First-principles data

monoclinic ZrO2, complex of a F dopant on an O site and a Nb dopant on a Zr site, charge +1, spin 1/2, on the O site with 3 Zr at a mean 2.09 Å, about C1 symmetry, nucleus: Zr with 7 O at 2.05 to 2.26 Å, 3.4 Å from the atom with the most spin
functional: PBEsol on HSE06 geometries
remark: hardly checked against measurements for such a metal; the isotropic part lacks core polarization
anisotropic component (A∥ − A_iso)/2 of the ⁹¹Zr hyperfine tensor: -0.64 MHz